DFT results

According to r²SCAN, the (11-20) surface of hexagonal BaAlSi (barium aluminum silicide) [P-6m2, no. 187] (8.6 Å film) has a work function of 3.24 eV.
According to GGA-PBEsol, the (100) surface of monoclinic RuCoSi2 (ruthenium cobalt silicide) [P21, no. 4] (9.1 Å film) has a work function of 4.48 eV.
At the PBE+D3(BJ) level, a nanosheet of monoclinic SbVS4 [P2/m, no. 10] (1 layer) (remark: doubtful) shows a work function of 5.61 eV.
According to GGA-PBE, the (100) surface of MoGeSi [Cmmm] (9.3 Å film) has a work function of 4.25 eV.